Simulation summary

## Pd₃Ag (Pm3̄m)
r2SCAN results
a: 3.952 Å
crystallographic density Dx: 11.49 g/cm^3
average nearest-neighbor distance ⟨dNN⟩: 2.794 Å
shortest nearest-neighbor distance: 2.794 Å

## CuZn₂GaS₄ (I4̄2m), sulfur-site bromine (BrS), doped with 25% bromine
r2SCAN results
a: 5.500 Å
cell parameter along the c axis: 11.24 Å
mean distance between the dopant and its 4 nearest neighbours: 2.662 Å
relative change in volume per atom: 11.11 %

## Ga₂SbBi (P4̄m2)
r2SCAN results
a: 4.405 Å
cell parameter along the c axis: 6.290 Å

## ordered PbSe₀.₂₅Te₀.₇₅ (Pmmm)
r2SCAN results
a: 4.556 Å
unit-cell parameter b: 6.463 Å
cell parameter along the c axis: 9.123 Å

## Zr₃Ta₃Al₂C₄ (P3m1)
PBEsol results
a: 3.190 Å
cell parameter along the c axis: 19.28 Å

## L12 FePt₃, platinum-site scandium (ScPt), doped with 4.17% scandium
r2SCAN results
remark: not the ground state
a: 3.899 Å
mean distance between the dopant and its 12 nearest neighbours: 2.777 Å
relative change in volume per atom: 0.644 %

## Ta₃FeS₆ (P6₃22), iron-site cobalt (CoFe), 1 in every 4 substituted
PBEsol results
a: 5.662 Å
cell parameter along the c axis: 11.45 Å
mean distance between the dopant and its 6 nearest neighbours: 2.286 Å
relative change in volume per atom: 0.143 %

## W₂Mo₂STe₇ (P3m1)
r²SCAN+rVV10 results
a: 3.488 Å
cell parameter along the c axis: 28.01 Å

## Ba₂LaYSe₄ (P2/m)
r2SCAN results
a: 7.563 Å
unit-cell parameter b: 4.362 Å
cell parameter along the c axis: 7.810 Å

## Ca3LaAl8 (R3m), Ta substituting for Ca (next to 12 Al, 3 Ca and 1 La), 16.7% Ta
r2SCAN results
a: 5.578 Å
cell parameter along the c axis: 27.47 Å
mean distance between the dopant and its 16 nearest neighbours: 3.238 Å
relative change in volume per atom: -4.503 %

## Sr₂CoPtO₆ (I4/m)
PBEsol results
a: 5.246 Å
cell parameter along the c axis: 8.500 Å
crystallographic density Dx: 7.458 g/cm^3
average nearest-neighbor distance ⟨dNN⟩: 2.034 Å
shortest nearest-neighbor distance: 1.838 Å

## Ca₂Ga₂O₅ (Ima2)
HSE06 results
a: 14.58 Å
unit-cell parameter b: 5.577 Å
cell parameter along the c axis: 5.361 Å

## LiSrP (P4/nmm)
r2SCAN results
a: 4.372 Å
cell parameter along the c axis: 6.829 Å

## BaBiO3 (P-1), Sn substituting for Bi (site 2 of 2), 1 in 6
PBEsol results
a: 6.075 Å
unit-cell parameter b: 6.079 Å
cell parameter along the c axis: 6.095 Å
mean distance between the dopant and its 6 nearest neighbours: 2.091 Å
relative change in volume per atom: -2.255 %

## WMo₂VTe₈ (Pmm2), tellurium-site chlorine (Cl_Te) (site 3 of 4), 1 in every 16 substituted
rVV10 results
a: 3.582 Å
unit-cell parameter b: 14.05 Å
cell parameter along the c axis: 6.216 Å
mean distance between the dopant and its 3 nearest neighbours: 2.505 Å
relative change in volume per atom: -1.694 %

## Sb₂S₃ (P2₁/c), antimony-site silicon (SiSb) (site 1 of 2), 1 in every 16 substituted
r²SCAN+D3(BJ) results
a: 4.253 Å
unit-cell parameter b: 9.802 Å
cell parameter along the c axis: 13.13 Å
mean distance between the dopant and its 3 nearest neighbours: 2.149 Å
relative change in volume per atom: -0.670 %

## La₃Pd₂Sn₄ (C2/m)
r2SCAN results
a: 11.69 Å
unit-cell parameter b: 4.714 Å
cell parameter along the c axis: 9.043 Å
crystallographic density Dx: 7.643 g/cm^3
average nearest-neighbor distance ⟨dNN⟩: 2.882 Å
β angle of the conventional unit cell: 105.5 degrees

## GeSi₃C (R3m), silicon-site cobalt (CoSi) (site 3 of 6), 1 in every 18 substituted
r2SCAN results
a: 3.432 Å
cell parameter along the c axis: 45.70 Å
mean distance between the dopant and its 4 nearest neighbours: 2.224 Å
relative change in volume per atom: -5.910 %

## FeNi2 (P-62m)
r2SCAN results
a: 6.828 Å
cell parameter along the c axis: 2.456 Å

## TiAuIn₂ (P4/mmm)
r2SCAN results
a: 4.323 Å
cell parameter along the c axis: 4.094 Å

## Sc₂SbS (R3̄m), sulfur-site oxygen (OS), 1 in every 7 substituted
r2SCAN results
a: 3.844 Å
cell parameter along the c axis: 19.43 Å
mean distance between the dopant and its 6 nearest neighbours: 2.432 Å
relative change in volume per atom: -2.665 %

## Ni₂SnSb (Pmmn), antimony-site cadmium (CdSb), 1 in every 8 substituted
r2SCAN results
a: 3.950 Å
unit-cell parameter b: 5.049 Å
cell parameter along the c axis: 6.816 Å
mean distance between the dopant and its 6 nearest neighbours: 2.656 Å
relative change in volume per atom: -0.060 %

## vacancy-ordered double perovskite Rb2HfCl6 (Fm-3m), Sc substituting for Hf, 1 in 4
r2SCAN results
a: 10.16 Å
mean distance between the dopant and its 6 nearest neighbours: 2.478 Å
relative change in volume per atom: -0.796 %

## Ta₃WIr₄ (Pmmm), iridium-site copper (CuIr) (next to 4 Ir and 8 Ta), 1 in every 16 substituted
r2SCAN results
a: 3.890 Å
unit-cell parameter b: 3.990 Å
cell parameter along the c axis: 8.012 Å
mean distance between the dopant and its 12 nearest neighbours: 2.827 Å
relative change in volume per atom: -0.344 %